optB86b-vdW on r²SCAN geometries predicts that Pd in solid solution in tetragonal copper dialuminide (I4/mcm, tetragonal) (chemical potentials bounded by the elemental phases or spontaneous vacancy formation, competing compounds not considered) (remark: the same calculation in r2SCAN missed its lab check) has an activation energy for Al-vacancy-mediated diffusion at equilibrium under Cu-rich conditions, referenced to the most stable site of 2.13 eV and a Q (V_Al mechanism, equilibrium, Al-rich, from the most stable site) of 3.09 eV.
RPBE on r²SCAN geometries predicts that dissolved Zr in TiAl3 (I4/mmm) (rich limits set by the pure elements or spontaneous vacancies, ignoring other compounds) (remark: the same calculation in r2SCAN missed its lab check; this route is in doubt) has an activation energy for Al-vacancy-mediated diffusion at equilibrium under Ti-rich conditions, referenced to the most stable site of 2.77 eV and a Q (V_Al mechanism, equilibrium, Al-rich, from the most stable site) of 5.36 eV.
PBEsol on r²SCAN geometries gives Zn in solid solution in cubic scandium trialuminide (Pm-3m, cubic) (chemical potentials bounded by the elemental phases or spontaneous vacancy formation, competing compounds not considered) (remark: the same calculation in r2SCAN missed its lab check) a Q (V_Al mechanism, equilibrium, Al-rich, from the most stable site) of 2.62 eV and an activation energy for Al-vacancy-mediated diffusion at equilibrium under Sc-rich conditions, referenced to the most stable site of 1.99 eV.